Computed values

At the optB88-vdW//rev-vdW-DF2 level, the reaction HCOOH* → HCO* + OH* on Ru(0001) precovered with 1.9 (MeCp) per nm² (1.59 nm² cell) (remark: the same calculation in rev-vdW-DF2 missed its lab check on clean surfaces' barriers) shows an activation barrier relative to the adsorbed reactant of 0.28 eV.
According to optB88-vdW//rev-vdW-DF2, bond cleavage in Si2Cl6* giving SiCl2SiCl3* + Cl* on Si-terminated C54-TiSi2(111) after preadsorption of 8.8 Br atoms nm⁻² (1.36 nm² surface supercell) (remark: the same calculation in rev-vdW-DF2 missed its lab check on clean surfaces' barriers; the surface itself rearranges; the layer rearranges into a lower form than its reference; the layer has a lower arrangement that the search missed; the barrier may be too high, as the path starts above the reactants' lowest state; counts from the reactant's rearranged layer; the top may be too high, as its layer is in a higher form than the reactant's; the search may have missed a lower arrangement of the layer; may include a further rebuilding of the surface; the layer is metastable; the barrier may be too low, as DFT didn't follow the whole path) has an activation barrier relative to the adsorbed reactant of 3.08 eV.
According to RPBE//rev-vdW-DF2, the reaction Rh(hfac)(CO)2* → Rh(CO)2* + hfac* on Rh(111) precovered with 11.4 Al per nm² (1.57 nm² cell, hfac: hexafluoroacetylacetonate) (remark: the surface itself rearranges; it may split as it lands; the layer has a lower arrangement that the search missed; the search may have missed a lower arrangement of the layer) has an activation barrier relative to the adsorbed reactant of 0.40 eV.
At the optB88-vdW//rev-vdW-DF2 level, N atom transfer from adsorbed CH3N to the Al-terminated Ni2Al3(10-11) surface, leaving CH3* (remark: the same calculation in rev-vdW-DF2 missed its lab check) shows an activation barrier relative to the adsorbed reactant of 1.48 eV.
At the RPBE//rev-vdW-DF2 level, the reaction HCOOH* → HCO* + OH* on Mo(321) precovered with 1.2 PhEt per nm² (1.67 nm² cell, PhEt: ethylbenzene) shows an activation barrier relative to the adsorbed reactant of 0.40 eV and a reverse reaction barrier with respect to separately adsorbed products of 2.13 eV.
At the rev-vdW-DF2 level, the reaction Ir(hfac)(CO)2* → Ir(CO)2* + hfac* on Ir(111) precovered with 7.4 Si per nm² (1.61 nm² cell, hfac: hexafluoroacetylacetonate) (remark: this method missed its lab check on clean surfaces' barriers; the surface itself rearranges; only an estimate, as no saddle converged) shows an activation barrier relative to the adsorbed reactant of 1.39 eV.
According to r2SCAN+rVV10//rev-vdW-DF2, decomposition of adsorbed Pt(C2H4)F5 to adsorbed PtF5 and adsorbed C2H4 on the Pt(111) surface (remark: the same calculation in rev-vdW-DF2 missed its lab check; may include the slab's own magnetism) has an activation barrier relative to the adsorbed reactant of 1.30 eV.
At the rev-vdW-DF2 level, the loss of one H atom from adsorbed AlH(CH3)F to the Al/Ru-terminated RuAl(110) surface, leaving Al(CH3)F* and H* (remark: this method missed its lab check; the top lies below the separated reactants or products) shows an activation barrier relative to the adsorbed reactant of 0.09 eV and a transition-state energy relative to the gas-phase reactant of -2.69 eV.